Computed values

Formula	Symmetry	System	Theory	Result	lab value
Ti5Se3S7	Cm	-	r2SCAN+rVV10	ρ_calc 3.85 g cm⁻³	-
Cl1 O2 Ta1	Pnma	-	r2SCAN+rVV10	ρ_calc 5.73 g cm⁻³; energy relative to competing phases 21 meV per atom; cohesive energy per atom 6.51 eV atom⁻¹	-
Au1 Si1 Y1	P6̄m2	-	r2SCAN	ρ_calc 8.36 g cm⁻³; energy relative to competing phases 8 meV per atom; cohesive energy per atom 4.98 eV atom⁻¹; total DOS at the Fermi energy 0.48 per eV per atom	-
Y2ZnGe	Amm2	-	r2SCAN	ρ_calc 5.63 g cm⁻³; energy relative to competing phases 28 meV per atom; cohesive energy per atom 4.14 eV atom⁻¹; total DOS at the Fermi energy 0.50 per eV per atom	-
B2 Re1 W1	I4₁md	-	r2SCAN	ρ_calc 15.99 g cm⁻³; energy relative to competing phases 167 meV per atom; cohesive energy per atom 7.18 eV atom⁻¹; total DOS at the Fermi energy 0.47 per eV per atom	-
As3 Fe2 La4 O4	I4/mmm	-	r2SCAN	ρ_calc 6.25 g cm⁻³; energy relative to competing phases 27 meV per atom; cohesive energy per atom 5.82 eV atom⁻¹; total DOS at the Fermi energy 0.19 per eV per atom	-
Ga3 In4 Ni3	Im3̄m	-	r2SCAN	ρ_calc 7.98 g cm⁻³; cohesive energy per atom 3.37 eV atom⁻¹; total DOS at the Fermi energy 0.19 per eV per atom	-
PbMgOCl2	C2/m	-	r2SCAN	ρ_calc 5.22 g cm⁻³; energy relative to competing phases 139 meV per atom; cohesive energy per atom 3.88 eV atom⁻¹	-
CrVO3	R-3	-	PBE	ρ_calc 5.08 g cm⁻³; cohesive energy per atom 5.89 eV atom⁻¹; total DOS at the Fermi energy 0.39 per eV per atom	-
Br6 Hf1 Pb1	P3̄1c	-	r2SCAN+rVV10	ρ_calc 5.55 g cm⁻³; energy relative to competing phases 26 meV per atom; cohesive energy per atom 3.69 eV atom⁻¹	-
Ruddlesden-Popper Sr₂MnO₄	-	-	r2SCAN+rVV10	ρ_calc 5.53 g cm⁻³; energy relative to competing phases -29 meV per atom; cohesive energy per atom 5.53 eV atom⁻¹	-
potassium dawsonite (KAl(CO₃)(OH)₂)	-	-	r2SCAN+rVV10	ρ_calc 2.58 g cm⁻³; energy relative to competing phases -13 meV per atom; cohesive energy per atom 5.16 eV atom⁻¹	-
Al1 H2 Mn1 O4	Pm	-	r2SCAN	ρ_calc 3.61 g cm⁻³; cohesive energy per atom 4.90 eV atom⁻¹	-
Cl1 Li1 Mn1 O1	C2/m	-	r2SCAN	ρ_calc 3.53 g cm⁻³; cohesive energy per atom 4.07 eV atom⁻¹	-
O6 Ru1 Sr2 Ti1	I4/m	-	r2SCAN+U	ρ_calc 5.81 g cm⁻³; energy relative to competing phases -6 meV per atom; total DOS at the Fermi energy 0.21 per eV per atom	-
O3-NaScO₂	-	-	r2SCAN	ρ_calc 3.57 g cm⁻³; energy relative to competing phases -195 meV per atom; cohesive energy per atom 5.81 eV atom⁻¹	-
Li2CdGeSe4	I-42m	-	r2SCAN	ρ_calc 4.36 g cm⁻³; energy relative to competing phases 6 meV per atom; cohesive energy per atom 3.16 eV atom⁻¹	Li2CdGeSe4 (orthorhombic): density = 4.357 g/cm³ (X-ray density)
YOsCl	P4/nmm	no spin	PBE	ρ_calc 7.36 g cm⁻³; cohesive energy per atom 5.58 eV atom⁻¹; total DOS at the Fermi energy 1.01 per eV per atom	-
Cr1 S1	Fm3̄m	-	r2SCAN	ρ_calc 4.33 g cm⁻³; energy relative to competing phases 2 meV per atom; cohesive energy per atom 4.11 eV atom⁻¹; total DOS at the Fermi energy 0.38 per eV per atom	Cr1 S1 (phase not stated): density = 3.97 g/cm³ (powder), cohesive energy = 824 kJ/mol (heats of formation)
Ba1 Ir2 Zn1	R3̄m	-	r2SCAN	ρ_calc 12.66 g cm⁻³; energy relative to competing phases 154 meV per atom; cohesive energy per atom 4.65 eV atom⁻¹; total DOS at the Fermi energy 0.72 per eV per atom	-
Cr2O(PO4)	C2/c	-	r2SCAN+U	ρ_calc 3.99 g cm⁻³; energy relative to competing phases 40 meV per atom	-
TlScSnS3	P3m1	-	r2SCAN	ρ_calc 5.26 g cm⁻³; energy relative to competing phases 55 meV per atom; cohesive energy per atom 4.21 eV atom⁻¹	-
Cd1 Ni4 Y1	F4̄3m	-	r2SCAN	ρ_calc 8.55 g cm⁻³; energy relative to competing phases -34 meV per atom; cohesive energy per atom 4.28 eV atom⁻¹; total DOS at the Fermi energy 0.49 per eV per atom	-
TaC	P63/mmc	-	r2SCAN	ρ_calc 14.26 g cm⁻³; cohesive energy per atom 8.45 eV atom⁻¹; total DOS at the Fermi energy 0.24 per eV per atom	TaC (Fm-3m): density = 14.3 g/cm³ (298 K), cohesive energy = 391 kcal/mol